DFT results

PtPd<sub>3</sub>Na<sub>2</sub>Se<sub>6</sub> (space group P-3m1) was studied in r²SCAN+rVV10, where its mean atomic volume equals 22 Å³/atom. Within DFT-r2SCAN, Ir<sub>2</sub>W<sub>5</sub>B<sub>14</sub> (space group Pmmn) is found to have a TDDFT absorption depth at 30.4 nm of 21.2 nm, a TDDFT absorption depth at 58.4 nm of 5.7 nm, a TDDFT reflectance at 30.4 nm of 0.67 % and a TDDFT reflectance at 58.4 nm of 42.6 %. Within DFT-HSE06, Ti<sub>2</sub>O<sub>3</sub>F<sub>2</sub> (space group I4<sub>1</sub>/amd) is found to have a computed minimum direct band gap of 4.05 eV. Within r²SCAN+U, NbTa<sub>3</sub>Cu<sub>2</sub>O<sub>11</sub> (space group P2<sub>1</sub>) is found to have a mean atomic volume of 12 Å³/atom. Within DFT-HSE06, Ga<sub>5</sub>AgS<sub>8</sub> (space group P-42m) is found to have a computed minimum direct band gap of 2.58 eV. NiTeSe (space group Pnma) (start: r²SCAN) was studied in G0W0 from r²SCAN, where its inelastic lifetime τ of 2 eV electrons in the G0W0 approximation equals 3.9 fs, its electron IMFP at 2 eV (G0W0) equals 1.4 nm, its quasihole lifetime at 2 eV from one-shot GW equals 5.6 fs, its inelastic mean free path (IMFP) of 2 eV holes from G₀W₀ equals 0.8 nm and its electron IMFP at 5 eV (G0W0) equals 2.3 nm. Within Boltzmann equation in r²SCAN+U, trirutile WV<sub>2</sub>O<sub>6</sub> (remark: without scattering by spins) is found to have a κ<sub>L</sub>,max/κ<sub>L</sub>,min at 300 K from the r²SCAN+U phonon BTE of 1.41, a smallest principal value of the lattice thermal conductivity tensor at 300 K from the Boltzmann transport equation with r²SCAN+U of 8.16 W m-1 K-1 and a r2SCAN+U direction-averaged lattice thermal conductivity κ<sub>L</sub> at 300 K of 10.4 W m-1 K-1. Within r²SCAN+U, PdNi<sub>2</sub>CaO<sub>6</sub> (space group Cmmm) is found to have an E<sub>f</sub> of -1.2 eV per atom.